Computed values

Compound	Symmetry	Case	Functional	Remark	Result
Sr2ZrSnO6	P4/mbm, tetragonal	-	PBEsol	doubtful	hole mass (harmonic mean over directions) 2.294 m_e
Cs2PtClF5	I4mm, tetragonal	-	LDA	-	hole mass (harmonic mean over directions) 2.324 m_e
YBiGa2O6	R3	-	PBEsol	-	hole mass (harmonic mean over directions) 1.880 m_e
diopside (CaMgSi2O6)	-	-	LDA	doubtful	hole mass (harmonic mean over directions) 2.028 m_e
B4P3N	P-43m, cubic	-	PBE	-	hole mass (harmonic mean over directions) 0.280 m_e; shear modulus (Hill average) 182.2 GPa; Young's modulus (Hill average) 412.3 GPa; highest zone-centre vibration of the computed cell 861.4 cm⁻¹; energy of mixing from BN and BP in the F-43m structure 341.8 meV/atom; Poisson's ratio (Hill average) 0.131
YSc2N3	I4/mmm, tetragonal	-	r²SCAN	-	hole mass (harmonic mean over directions) 0.359 m_e; shear modulus (Hill average) 146.9 GPa; Young's modulus (Hill average) 350.4 GPa; elastic constant C11 388.8 GPa; elastic constant C12 81.11 GPa
GaSe	C2/m, monoclinic	2D sheet, 2-layer slab	r2SCAN+D3(BJ)	-	hole mass (harmonic mean over directions) 2.223 m_e
Ge2SeTe	Cm, monoclinic	-	PBEsol	doubtful	hole mass (harmonic mean over directions) 0.075 m_e
YScAl4N6	Cm	-	TPSS	-	hole mass (harmonic mean over directions) 1.467 m_e
Al2PAs	R3m, rhombohedral	-	LDA	-	hole mass (harmonic mean over directions) 0.273 m_e
Al6Sb5As	P31m, trigonal	-	PBE	-	hole mass (harmonic mean over directions) 0.225 m_e
CaMgWMoO8	I-4, tetragonal	-	r²SCAN	doubtful	hole mass (harmonic mean over directions) 2.027 m_e
Sr2CdSi2O7	P-421m, tetragonal	-	PBEsol	-	hole mass (harmonic mean over directions) 2.583 m_e
MgZnSe2	P3m1, trigonal	-	PBE	-	hole mass (harmonic mean over directions) 0.337 m_e
In2AlGa5As8	Cm, monoclinic	-	SCAN	-	hole mass (harmonic mean over directions) 0.071 m_e
Li8SeS3	Pm-3m, cubic	-	PBE+D3(BJ)	-	hole mass (harmonic mean over directions) 0.672 m_e